First-principles data

Calculations on the gas-phase dissociation SiMeEt⁻ → SiEt⁻ + CH3 with ωB97M-V//ωB97X-D3(BJ) (remark: not checked against measurements) yield a dissociation energy at 0 K of 2.85 eV.
With r2SCAN ΔSCF on r2SCAN+rVV10 geometries, we obtain for a Cl atom (bonded to 3 Mo of the surface; one of 2 alike) of reacted SOCl2 (split into S (on Mo), O (on Mo) and 2 × Cl (on Mo)) on adsorbate-free Mo(110) (surface coverage 0.89 nm⁻²) (remark: other products may be lower) a Cl 2p3/2 binding energy (referenced to the Fermi level, calibrated to one measured line) of 199.34 eV.
Calculations on layered hexagonal (held flat) GaN (stress-free) with RPA@r2SCAN on r2SCAN+rVV10 geometries (remark: not checked against measurements) yield a relative energy with respect to the wurtzite phase of 488.3 meV per formula unit.
With DFT-PBEsol, we obtain for bismuth cluster (n = 4) on a monolayer WSe2 support (without surface reaction) (remark: the same calculation in r2SCAN+rVV10 missed its lab check) an energy of the heaped or upright form less the flat-lying form of -1.83 eV.